Simulation summary

## BaLaGa3O7 in Cmm2
HSE06 hybrid DFT results
theoretical minimum direct band gap: 5.12 eV

## Hf3GeO8 in I-42m, tetragonal
r2SCAN meta-GGA results
volume: 10.8 Å3/atom

## Ca2Al2Sn2O9 in Pbcn, orthorhombic
r2SCAN meta-GGA results
heat of formation: -2.79 eV per atom

## chalcopyrite ZnSnP2(110)
the study of adsorption in HSE06 (starting from r2SCAN's structures) results
adsorption energy E_ads of CO calculated with the HSE06 hybrid functional: -0.51 eV

## Zn4O(AsO4)2 in P2_1/c, monoclinic
DD-r2SCANH with spin-orbit coupling results
DD-r2SCANH minimum direct gap minus fundamental gap: 0.00 eV

## half-Heusler ScPdSb
r2SCAN meta-GGA results
incompressibility: 109 GPa

## TlBeAsO4 in Pna2_1, orthorhombic
r2SCAN meta-GGA results
volume: 14.3 Å3/atom

## Ba4Bi2O in I4mm, tetragonal
r2SCAN with spin-orbit coupling results
r2SCAN spin splitting at the valence band maximum: 0.000 meV
linear-in-k spin-splitting parameter of the valence band edge from r²SCAN: 0.02 eV Å
r2SCAN Rashba fraction of the VBM spin texture: 0.00 %
r2SCAN spin splitting at the conduction band minimum: 0.000 meV
coefficient of the k-linear term in the conduction-band-edge spin splitting calculated with r2SCAN: 0.02 eV Å

## ordered CdSe0.5S0.5 in P-4m2, tetragonal
HSE06 hybrid DFT results
theoretical minimum direct band gap: 1.76 eV

## TiTe5 in Cmcm, orthorhombic
r2SCAN+D4 results
interlayer sliding barrier: 2.94 meV/Å²
barrier height for layer gliding (at the higher-barrier gap where there are two): 2.94 meV/Å²

## TiTaAlC(01-11) in P-3m1, trigonal
r2SCAN meta-GGA results
surface energy per unit area: 2.45 J m⁻²

## Ba3SrRu2O9 in C2/c, monoclinic
r2SCAN meta-GGA results
crystal density: 6.02 g/cm3
decomposition energy (negative if stable): -34 meV atom⁻¹
cohesive energy: 5.39 eV per atom

## Pd8In2S in P4/mmm, (001) surface
r2SCAN meta-GGA results
surface energy per unit area: 0.94 J m⁻²

## AlWO4 in C2/m, monoclinic
r2SCAN+U results
crystal density: 7.67 g/cm3
decomposition energy (negative if stable): -18 meV atom⁻¹
observed: density 7.69 g/cm³ (single crystal)

## Fe31Si in Fm-3m
r2SCAN meta-GGA results
incompressibility: 182 GPa

## LaGeBi(111) in Cmcm, orthorhombic
r2SCAN+rVV10 results
surface energy per unit area: 0.86 J m⁻²

## ZrPd3 in Pm-3m, (100) surface
r2SCAN meta-GGA results
surface energy per unit area: 1.89 J m⁻²

## Li3Rh2Ga3 in R3m, rhombohedral
r2SCAN meta-GGA results
volume: 13.4 Å3/atom

## Ti3Rh2Cd3 in P4/mmm, (001) surface
r2SCAN meta-GGA results
remark: perhaps lowered by a distortion
surface energy per unit area: 0.82 J m⁻²

## Sc6Pt5 in Immm
r2SCAN+rVV10 results
incompressibility: 129 GPa

## zinc-blende CdSe in F-43m, interstitial H
a hydrogen-like model (on r2SCAN's band mass) results
remark: a hydrogen-like estimate
depth of the donor charge transition level from the CBM: 0.01 eV
depth of the defect's deepest level from the nearer band edge: 0.01 eV

## ScHfSn(001) in P4/nmm, tetragonal
r2SCAN meta-GGA results
surface energy per unit area: 0.79 J m⁻²

## GdSn3 in Pm-3m
r2SCAN meta-GGA results
heat of formation: -0.42 eV per atom
observed: formation enthalpy -49.65 kcal/mol, or -0.5383 eV/atom (AuCu3 type)

## Y3Co3Cu in Cmcm, orthorhombic
r2SCAN meta-GGA results
heat of formation: -0.12 eV per atom